First-principles data

Q: What does r2SCAN+rVV10 give for a Cu2In2Te3S(30-1) slab (#5)?
A: The surface energy is 0.5 J m-2.

Q: What does r2SCAN give for the (100) surface of SrLaZnRuO6 (P21)?
A: The surface energy is 1.2 J m-2.